Simulation summary

With rev-vdW-DF2, we obtain for NbPt2SSe5 (space group P3m1) (at 1 GPa) a density of electronic states g(E) within roughly 0.2 eV on either side of the Fermi level of 0.355 states/eV per atom.